Computed values

When the (0001) face of B3 Cd1 Hf1 Li1 [P3̄m1, #164] is calculated with DFT (r2SCAN), the surface energy σ is 0.48 J/m².
We ran r2SCAN+rVV10 on the (011̄5) face of zinc phosphorus triselenide [R3̄, #148] and found that its surface energy σ is 0.27 J/m².
We ran DFT (r2SCAN) on the (112̄0) face of La6 Ni6 P16 S1 [R3m, #160] (NSP calculation) (remark: perhaps lowered by a distortion) and found that its surface energy σ is 1.04 J/m².
When the (011̄5) face of rhombohedral germanium telluride is calculated with r2SCAN+rVV10, the surface energy σ is 0.38 J/m².
When the (111) face of Rh2 Si1 [Fm3̄m, #225] is calculated with DFT (r2SCAN), the surface energy σ is 1.88 J/m².
We ran DFT (PBEsol) on the (111) face of Ag12 Al4 Ge16 Mg13 [I4̄3m, #217] and found that its surface energy σ is 0.56 J/m².
We ran DFT (r2SCAN) on the (110) face of Al6 O16 Sr4 W1 [I4̄, #82] (remark: may be polar) and found that its surface energy σ is 1.29 J/m².
When the (311) face of nickel dioxide [Fd3̄m, #227] (NSP calculation) is calculated with DFT (r2SCAN), the surface energy σ is 1.75 J/m².